Calculated properties

Calculations on a Zn atom (bonded to 4 O at 1.89 to 2.20 Å) in amorphous In-Ga-Zn oxide (In:Ga:Zn = 2:1:3) (defect-free, quenched sample 4) with DFT (r2SCAN) (remark: such values missed their lab check; a learned potential made the glass) yield a quadrupole coupling C_Q of ⁶⁷Zn of 28.6 MHz and a field-gradient asymmetry η of 0.89. With DFT (PBEsol), we obtain for the band of the C-H stretch of CH3 bonded to three Mo (the lower in wavenumber of 2 such; one mode per cell) at the reacting site after the step Pt(MeCp)Me3 → Pt(MeCp)Me2* + Me* on clean Mo(110) (A_cell = 1.1 nm²) (remark: such values missed their lab check in r2SCAN+rVV10; other bonds also changed, which the equation doesn't show; the product may have lower forms) a harmonic wavenumber of 2551 cm-1. With LAK on r2SCAN+rVV10 geometries, we obtain for 2H-MoTe2 (P63/mmc) substitutionally doped with nitrogen to 4.1×10²⁰ cm⁻³ (1.56% of the tellurium sites) (layered bulk, periodic dopants (q = 0), undoped r2SCAN+rVV10 cell, w/o SOC) (remark: not checked against measurements) a shift of the conduction band edge on doping (aligned at the host's cores) of 0.050 eV, a spectral weight kept by the conduction band edge of 88 %, a share of the conduction band edge on N of 0.2 % and a spin splitting of the conduction band edge (minority minus majority) of 0.025 eV. With DFT (r2SCAN), we obtain for one Cl atom captured by the Ir monovacancy in IrO2 (P42/mnm) (Cl adjacent to 4 O) a shortest Cl-O distance of 1.81 Å and a distance of Cl from the nearest ideal Ir site (a vacated one) of 0.82 Å. Calculations on Be impurity in TiSi2 (Cmcm) (rich limits from the elemental reference phases or the onset of spontaneous vacancy formation, neglecting secondary compound phases) with RPBE on r2SCAN geometries (remark: not checked against measurements) yield an equilibrium activation energy of diffusion as an interstitial, from its most stable site (Ti-rich) of 4.53 eV and an equilibrium activation energy of diffusion as an interstitial, from its most stable site (Si-rich) of 3.84 eV. With hybrid DFT (HSE06), we obtain for a K substitutional on Ba (K_Ba) in rhombohedral BaTiO3 (remark: the host's gap is unsure; not checked against measurements) a transition level above valence band (+1/-1) of 0.73 eV and a transition level below conduction band (+1/-1) of 3.43 eV. With DD-r2SCAN, we obtain for an In substitutional on Hf paired with a Ti substitutional on Hf (In_Hf–Ti_Hf) in monoclinic HfO2 (P21/c) (global-minimum configuration found for each charge state) (remark: the pair may not be bound; the supercell may bias an open shell's anisotropy; not checked against measurements) a slope of the formation energy with tensile biaxial strain in the (001) plane (charge -3, Fermi level at the valence band top) of -191 meV/% and a slope of the formation energy with tensile strain under uniaxial stress along [100] (charge -3, Fermi level at the valence band top) of -185 meV/%. With one-shot HSE06 on r2SCAN+rVV10 orbitals and geometries, we obtain for a vacuum-separated ZrO2 (001) slab containing 6 cation planes and constructed from the non-centrosymmetric orthorhombic structure (space group Pca2_1) (c polar, 53 Å² 1×2 cell, 2 × (OH⁻ on the P+ surface, H⁺ on the P− surface), 1 Ba replacing Zr in the outermost cation layer at P−, 1 oxygen vacancy per cell) (remark: not checked against measurements; includes a lasting rearrangement of the host) a solution energy (taking up rock-salt BaO and giving off monoclinic ZrO2) of -2.087 eV per Ba. Calculations on a Be substitutional on Si paired with a S substitutional on C (Be_Si–S_C) in 4H-SiC (4H polytype, charge 0, on the C site with 4 Si at 1.89 Å and the Si site with 4 C at 1.89 to 1.90 Å, atom: S with 1 Be at 2.12 Å and 3 Si at 2.16 to 2.17 Å, part of the defect) with r2SCAN ΔSCF (remark: such values missed their lab check, which had only other elements) yield a core-level S 2p binding-energy shift (relative to S on C's site at charge +2) of -1.34 eV, an initial-state part of the S 2p shift (relative to S on C's site at charge +2) of -1.39 eV and a final-state (screening) part of the S 2p shift (relative to S on C's site at charge +2) of 0.05 eV. With DFT (PBEsol), we obtain for the band of the bend of CH bonded to two C and Hf (mixed with the C-C stretch of CH bonded to two C and Hf; the 3rd highest in wavenumber of 6 such; 2 modes per cell) at the reacting site after the step O-H* + (O)2Hf(C5H5)(NMe2)* → (O)3Hf(C5H5)* + HNMe2 (earlier: HfCp(NMe2)3 binds at O-H and loses NMe2 as HNMe2, then the grafted group loses NMe2 as HNMe2 to another O-H) on amorphous SiO2 with 4.1 OH per nm² (1.5 nm² cell) (remark: such values missed their lab check in r2SCAN+rVV10; one small patch, and a learned potential made the glass; the product may have lower forms) a harmonic wavenumber (intensity-weighted mean) of 1048 cm-1. Calculations on an In atom (with a share of the trapped electrons; neighbours O at 2.08, 2.12, 2.19, 2.20 and 2.34 Å; nearest metal Ga at 3.07 Å; 2.19 Å from the defect) at an O vacancy with one H 4.4 Å away (charge -1; as H on metal; the missing O was bonded to 3 In; the metals nearest to the vacant site are In at 1.5 Å, In at 2.2 Å, Ga at 2.5 Å, In at 2.7 Å and In at 3.5 Å) in amorphous phase of In-Ga-Zn-O with 3:1:2 cation stoichiometry with DFT (r2SCAN) (remark: not checked against measurements; a learned potential made the glass; it may ionize in a larger cell; metals trap two of the electrons, and in HSE06 such forms are almost never as stable as charge +1; includes a lasting rearrangement of the glass; without the cell's charged background, about 0.2 eV higher per unit of positive charge; with the core hole its sign may differ) yield an initial-state In 1s binding-energy shift (relative to its element's mean in the defect-free film) of 0.27 eV and an initial-state In 1s binding-energy shift (relative to the same atom without the defect) of 0.30 eV. Calculations on an O atom (bonded to 1 In and 2 Zn; 2.51 Å from the defect) at an O vacancy holding one H (charge -1; as H on metal; the missing O was bonded to 2 In, 1 Ga and 1 Zn; nearest metals Ga at 2.1 Å, In at 2.2 Å, Zn at 2.2 Å, In at 2.4 Å and Zn at 3.2 Å) in amorphous phase of In-Ga-Zn-O with 1:3:2 cation stoichiometry with LAK on r2SCAN geometries (remark: such values missed their lab check; a learned potential made the glass; it may ionize in a larger cell; metals trap two of the electrons, and in HSE06 such forms are almost never as stable as charge +1) yield a quadrupole coupling C_Q of ¹⁷O of 3.83 MHz. With rev-vdW-DF2, we obtain for Si3H8 adsorbed on Si-terminated PtSi(011) (axes b < a < c) precovered with 6.3 Cl per nm² (1.58 nm² cell) a net Bader charge on the adsorbate of 0.02 e, a work function change on adsorption of 0.04 eV and a highest harmonic wavenumber of the adsorbate of 2157 cm-1. Calculations on cleavage along the (100) plane of Ir3Ta (Pm-3m) (AuCu₃-type structure, d = 1.95 Å at the cleavage plane, terminations Ir–Ta and Ir) with RPBE on rescaled r2SCAN geometries (remark: not checked against measurements) yield a relaxed work of separation (both faces together, in the 1×1 cell) of 6.08 J/m², a rigid work of separation (both faces together, unrelaxed) of 6.34 J/m² and a peak traction (in rigid separation, estimated at r2SCAN's peak opening) of 44.2 GPa. Calculations on the oxidation of the Si–Si bond in the silicon cluster model SiH2(SiH3)-SiH3 by HO2⁻ in aqueous solution (4 extra explicit H2O, [etchant] = 1 M, multistep oxidation pathway) with r2SCAN-D4/SMD//B3LYP-D4 (remark: this method missed its lab check) yield a Gibbs energy of the reactant complex relative to the separated reactants (25 °C) of 20.5 kJ/mol, a Gibbs energy of the first transition state relative to the separated reactants (Si-O forms, 25 °C) of 35.1 kJ/mol, a Gibbs energy of the intermediate relative to the separated reactants (with the bond whole, 25 °C) of 18.9 kJ/mol, a Gibbs energy of the second transition state relative to the separated reactants (Si-O forms, Si-Si breaks, O-O breaks and H transfer, 25 °C) of 28.8 kJ/mol and a Gibbs energy of the product complex relative to the separated reactants (25 °C) of -482.8 kJ/mol. With DFT (r2SCAN), we obtain for a Zn atom (bonded to 4 O; 3.35 Å from the defect) at interstitial H (charge +1; as a hydroxyl; nearest metals In at 2.7 Å, In at 2.8 Å, Zn at 2.9 Å, Zn at 2.9 Å and Ga at 3.1 Å) in amorphous phase of In-Ga-Zn-O with 1:1:2 cation stoichiometry (remark: such values missed their lab check; a learned potential made the glass) a quadrupole coupling C_Q of ⁶⁷Zn of -17.9 MHz and a field-gradient asymmetry η of 0.68. With rev-vdW-DF2//r2SCAN+rVV10, we obtain for the reaction Al* + 3 F* + 3 Hacac(g) → Al vacancy + Al(acac)3(g) + 3 HF(g) at a top Al atom (originally bonded to 6 F) on α-AlF3(01-12) at its sixfold site (1.92 nm² cell) (remark: r2SCAN+rVV10 missed its lab check on which materials etch) an overall reaction energy per atom removed of 3.91 eV. With RPBE, we obtain for Cl diffusion along the [1-210] symmetric tilt boundary with a (10-12) boundary plane in hcp Ru (remark: the same calculation in r2SCAN missed its lab check) a segregation energy from its most stable site in bulk Ru (negative if bound) of -0.91 eV. With hybrid DFT (HSE06), we obtain for Bi on Si's site next to Te on Si's site in diamond cubic Si (Fd-3m) (in its lowest form at each charge) (remark: the pair may not be bound) a lowest principal value of the elastic dipole (positive if it expands the crystal) (charge +3, Fermi level at the valence band top) of 16.5 eV, a middle principal value of the elastic dipole (positive if it expands the crystal) (charge +3, Fermi level at the valence band top) of 18.3 eV and a highest principal value of the elastic dipole (positive if it expands the crystal) (charge +3, Fermi level at the valence band top) of 18.3 eV. With hybrid DFT (HSE06), we obtain for N on O's site near the interface of SiO2 on the polar faces of GaN (6.0 Å into the amorphous SiO2 from interface 2, the N face, (000-1), of GaN against SiO2, at a site bonded to 2 Si) (remark: one site in one model; this method missed its lab check) an isotropic O-17 hyperfine coupling of the atom with the most spin (charge state +2) of -48.5 MHz. With HSE06+rVV10 on r2SCAN+rVV10 geometries, we obtain for one Pb atom on free-standing monolayer 1H-MoSe2 with O in place of one Se of the upper face (where it lands from above, in a periodic sheet of 81 atoms) a highest filled level relative to the vacuum (on the atom's side) of -4.28 eV and a lowest empty level relative to the vacuum (on the atom's side) of -3.82 eV. With r2SCAN+rVV10//rev-vdW-DF2, we obtain for Pt(CO)(a) → Pt(a) + CO(a) on the (111) face of platinum (remark: the same calculation in rev-vdW-DF2 missed its lab check) an activation barrier from the adsorbed reactant of 0.49 eV. Calculations on a periodically ordered alloy containing 1 Zn_Ge per 16 Ge lattice sites in Ge (Fd-3m) (charge-neutral Ge15Zn cell with F-43m symmetry, under [111] uniaxial tensile stress, remaining stresses zero) with DFT (r2SCAN) yield a strain energy (at 1% tensile strain) of 0.9 meV/atom, a strain energy (at 2.5% tensile strain) of 5.1 meV/atom, a strain energy (at 5% tensile strain) of 19.0 meV/atom, a strain energy (at 7.5% tensile strain) of 41.3 meV/atom, a strain energy (at 10% tensile strain) of 71.6 meV/atom and a strain energy (at 12.5% tensile strain) of 109.0 meV/atom. Calculations on O-site vacancy in 5:1 In:Hf amorphous oxide (cation atomic ratio) (averaged across sites) with HISS (remark: a learned potential made the glass; not checked against measurements; leaves out sites that trap nothing, so probably too deep for the whole film; some of its traps are shallow in r2SCAN, and may ionise in a larger cell) yield a transition level below conduction band (+2/0) of -0.16 eV, a transition level below conduction band (+2/0, after any downhill hop at each charge) of -0.33 eV and a transition level below conduction band (+2/0, with both charges kept at one site) of 0.27 eV.